{"formula": "S in place of Co at the Σ = 5 (310) symmetric tilt grain boundary (tilt axis [001]) in fluorite CoSi2", "case": "substitutional at the most open Co site, one solute per 0.89 nm²", "xc": "r²SCAN", "remark": "not checked against measurements; a lower, rearranged form isn't counted; the solute relaxes over 1 Å off that site", "ΔE_seg from a substitutional site in bulk CoSi2 (negative = attractive) [eV]": -0.07}
{"formula": "substitutional P on the Si site at the Si-terminated CoSi2(111)/Ru(0001) coincidence interface", "case": "one solute atom per 0.86 nm², with Ru strained 2% and 2% to fit a 7:13 surface-cell match at 5.2° rotation", "xc": "PBEsol", "remark": "not checked against measurements; an idealized interface, with no sites tried inside the Ru", "E_seg at the most stable segregation site, relative to a substitutional site in bulk CoSi2 (negative if bound) [eV]": -0.40}
{"formula": "B substituting for Si at the coincidence interface of Si-terminated CoSi2(111) with β-Si3N4(0001)", "case": "substituting for Si 0.7 Å from the interface plane, one solute atom per 0.49 nm², matched at 4:1 surface cells, rotated by 0°, Si3N4 strained by -1.2% and -1.2%", "xc": "r²SCAN", "remark": "not checked against measurements; an idealized interface, with no sites tried inside the Si3N4", "ΔE_seg from a substitutional site in bulk CoSi2 (negative = attractive) [eV]": -0.49}
{"formula": "substitutional C on the Si site at the Si-terminated CoSi2(111)/Ti(0001) coincidence interface", "case": "one solute atom per 0.86 nm², with Ti strained -2.2% and -2.2% to fit a 7:12 surface-cell match at 10.9° rotation", "xc": "r²SCAN", "remark": "not checked against measurements; an idealized interface, with no sites tried inside the Ti; the partner has distorted; the host has moments that may be an artifact; the interface was relaxed in a higher electronic state; the solute relaxes over 1 Å off that site", "E_seg at the most stable segregation site, relative to a substitutional site in bulk CoSi2 (negative if bound) [eV]": -2.64}
{"formula": "P substituting for Si at the coincidence interface of Si-terminated CoSi2(111) with two sheets of graphene", "case": "interfacial area of 1.10 nm² per solute, 3:7 surface-cell matching, rotated 10.9°, strains of 0.1% and 0.1% applied to the graphene", "xc": "r2SCAN+rVV10", "remark": "not checked against measurements; an idealized interface, with no sites tried inside the graphene", "E_seg at the most stable segregation site, relative to a substitutional site in bulk CoSi2 (negative if bound) [eV]": -0.83}
{"formula": "Si substituting for Co at the coincidence interface of Si-terminated CoSi2(111) with Ta-terminated WC-type TaN(0001)", "case": "substituting on the most compressed Co site, one antisite atom per 0.86 nm², matched at 7:12 surface cells, rotated by 10.9°, TaN strained by -2.2% and -2.2%", "xc": "r²SCAN", "remark": "not checked against measurements; an idealized interface, with no sites tried inside the TaN", "ΔE_seg from a substitutional site in bulk CoSi2 (negative = attractive) [eV]": 0.50}
{"formula": "substitutional S on the Si site at the CoSi2(111)/3C-SiC(111) coincidence interface (both sides Si-terminated)", "case": "substitutional at the Si site under greatest compression, 1.10 nm² per solute, 9:13 supercell matching, rotation 13.9°, in-plane strain in SiC of 1.5% and 1.5%", "xc": "r²SCAN", "remark": "not checked against measurements; an idealized interface, with no sites tried inside the SiC", "ΔE_seg from a substitutional site in bulk CoSi2 (negative = attractive) [eV]": 0.34}